Simulation summary

Task: estimate the r2SCAN result for intermetallic La4Ga2Sn5 in P2/m, monoclinic.
Answer: NN Ga–Ga separation 2.48 angstrom, nearest-neighbour Ga–Sn distance 2.71 angstrom, NN Sn–Sn separation 2.92 angstrom, nearest-neighbour La–Ga distance 3.33 angstrom and nearest-neighbour La–Sn distance 3.34 angstrom

Q: What does r2SCAN give for intermetallic NbVCrRu in P4mm, tetragonal?
A: The nearest-neighbour V–Cr distance is 2.55 angstrom, the nearest-neighbour V–Ru distance is 2.63 angstrom and the nearest-neighbour Nb–Cr distance is 2.65 angstrom.

Q: What does r2SCAN give for the strontium calcium manganese sulfide SrCaMnS3 in Cmcm, orthorhombic?
A: The nearest-neighbour Mn–S distance is 2.35 angstrom, the nearest-neighbour Ca–S distance is 2.82 angstrom and the nearest-neighbour Sr–S distance is 3.07 angstrom.

Q: What does r2SCAN give for intermetallic CaPtIn3 in I4mm, tetragonal?
A: The nearest-neighbour Pt–In distance is 2.62 angstrom and the nearest-neighbour Ca–Pt distance is 3.31 angstrom.

Task: estimate the r2SCAN result for the silver lead fluoride Ag6PbF12 in R-3, rhombohedral.
Answer: nearest-neighbour Pb–F distance 2.09 angstrom and nearest-neighbour Ag–F distance 2.20 angstrom

Q: What does r²SCAN+rVV10 give for arsenolite (As4O6)?
A: The nearest-neighbour As–O distance is 1.80 angstrom.

Task: estimate the r2SCAN result for LaMgPd2Ge2 in P-3m1.
Answer: nearest-neighbour Pd–Ge distance 2.55 angstrom, nearest-neighbour Mg–Pd distance 2.76 angstrom and nearest-neighbour La–Ge distance 3.20 angstrom

Q: What does r2SCAN give for CdPbOCl2 in P2_1/c, monoclinic?
A: The nearest-neighbour Cd–O distance is 2.21 angstrom, the nearest-neighbour Pb–O distance is 2.25 angstrom and the nearest-neighbour Cd–Cl distance is 2.51 angstrom.

Task: estimate the r²SCAN+rVV10 result for ordered InI0.25Cl0.75 in Cmmm, orthorhombic.
Answer: nearest-neighbour In–Cl distance 3.10 angstrom and nearest-neighbour In–I distance 3.37 angstrom

Task: estimate the r2SCAN result for the strontium aluminum silicide Sr3Al4Si2 in C2/m, monoclinic.
Answer: nearest-neighbour Al–Si distance 2.48 angstrom and nearest-neighbour Sr–Al distance 3.41 angstrom

Q: What does r²SCAN+rVV10 give for Sb4O5Cl2 in P2_1/c, monoclinic?
A: The nearest-neighbour Sb–O distance is 1.91 angstrom and the nearest-neighbour Sb–Cl distance is 2.85 angstrom.

Q: What does r2SCAN give for MgAl4O7 in C2/c?
A: The nearest-neighbour Al–O distance is 1.73 angstrom and the nearest-neighbour Mg–O distance is 2.02 angstrom.